First-principles data

When Sr2V2O5 in Ama2 is calculated with r2SCAN+U (remark: the magnetic order is undecided), the net spin moment is 0.2 Bohr magnetons per atom. When Ti2Ni4P3 in P21/m is calculated with r2SCAN+rVV10, the net spin moment is 0.0 Bohr magnetons per atom. When Ba2Ti2Te5 in P212121 is calculated with DFT-r2SCAN, the net spin moment is 0.0 Bohr magnetons per atom. When MnCrHf4Nb2N6 in P4mm is calculated with DFT-r2SCAN (remark: the magnetic order is undecided), the net spin moment is 0.0 Bohr magnetons per atom. We ran DFT-r2SCAN on In2O in I41/acd and found that its net spin moment is 0.0 Bohr magnetons per atom. We ran r2SCAN+rVV10 on Ag2HgGeTe4 in P-42c and found that its net spin moment is 0.0 Bohr magnetons per atom. We ran DFT-r2SCAN on LiMoN2 in P63/mmc (remark: the magnetic order is undecided) and found that its net spin moment is 0.1 Bohr magnetons per atom. We ran DFT-r2SCAN on CaCoCrVSe6 in C2/m (remark: the magnetic order is undecided) and found that its net spin moment is 0.4 Bohr magnetons per atom. When YPSe3 in P21 is calculated with r2SCAN+rVV10, the net spin moment is 0.0 Bohr magnetons per atom. We ran r2SCAN+rVV10 on ScBi3As4 in R-3m and found that its net spin moment is 0.0 Bohr magnetons per atom. When antifluorite K2O is calculated with DFT-r2SCAN, the net spin moment is 0.0 Bohr magnetons per atom. We ran r2SCAN+rVV10 on SeO in P3121 and found that its net spin moment is 0.0 Bohr magnetons per atom. When BaGe2NbN5 in Pna21 is calculated with DFT-r2SCAN, the net spin moment is 0.0 Bohr magnetons per atom. We ran DFT-r2SCAN on Au2RuMoO6 in P-1 and found that its net spin moment is 0.0 Bohr magnetons per atom. When BiNi2AlO6 in Pca21 is calculated with r2SCAN+U+rVV10, the net spin moment is 0.2 Bohr magnetons per atom. We ran r2SCAN+rVV10 on SnSb2Se3S in Pmc21 and found that its net spin moment is 0.0 Bohr magnetons per atom. When AcInSe2 in I41/amd is calculated with optB86b-vdW, the net spin moment is 0.0 Bohr magnetons per atom. When half-Heusler TaPtGa is calculated with DFT-r2SCAN, the net spin moment is 0.0 Bohr magnetons per atom. When Li2MoTe3 in Cmc21 is calculated with DFT-r2SCAN, the net spin moment is 0.0 Bohr magnetons per atom. We ran DFT-r2SCAN on Co4PtZn4 in I4/mmm and found that its net spin moment is 0.0 Bohr magnetons per atom. When Co3Au in P63/mmc is calculated with DFT-r2SCAN, the net spin moment is 1.5 Bohr magnetons per atom. We ran r2SCAN+rVV10 on ordered LaSb0.75As0.25 in Pm-3m and found that its net spin moment is 0.0 Bohr magnetons per atom. We ran DFT-r2SCAN on Tl6Si2O7 in P-3 and found that its net spin moment is 0.0 Bohr magnetons per atom. We ran DFT-r2SCAN on Ni5Pt7 in P4/mmm and found that its net spin moment is 0.6 Bohr magnetons per atom. We ran DFT-r2SCAN on Th2SbN in P4/nmm and found that its net spin moment is 0.0 Bohr magnetons per atom. When SrGePN3 in I-4 is calculated with DFT-r2SCAN, the net spin moment is 0.0 Bohr magnetons per atom. We ran r2SCAN+rVV10 on AgAuO·H2O in P21 and found that its net spin moment is 0.0 Bohr magnetons per atom. When BeAlBO4 in Pnma is calculated with DFT-r2SCAN, the net spin moment is 0.0 Bohr magnetons per atom. We ran r2SCAN+rVV10 on Mg2NiP2 in Pmc21 and found that its net spin moment is 0.0 Bohr magnetons per atom. We ran DFT-r2SCAN on Ta3Ru5 in Cmmm and found that its net spin moment is 0.0 Bohr magnetons per atom. When SrZrSi in Cmcm is calculated with DFT-r2SCAN, the net spin moment is 0.0 Bohr magnetons per atom. When MnSc2HfSe6 in R-3 is calculated with r2SCAN+rVV10, the net spin moment is 0.0 Bohr magnetons per atom.